Compound, Case, Theory, Remark, Energy barrier measured from the adsorbed state [eV], Transition-state energy relative to the separated reactants [eV], Reverse activation energy from the adsorbed products [eV]
"OH-terminated α-cristobalite SiO2(101), 4.9 single SiOH/nm²", "reaction O-SiH3* + NH3 → O-SiH2(NH2)* + H2 (co-reactant's ligand exchange; following O-H* + SiH3(NiPr2) → O-SiH3* + HNiPr2; the grafted Si is bonded to one O of the surface), surface supercell of 1.63 nm²", RPBE//r²SCAN+rVV10, r2SCAN+rVV10 missed its lab check on barriers; a higher saddle may lie on the way, 1.45, 1.05, 1.64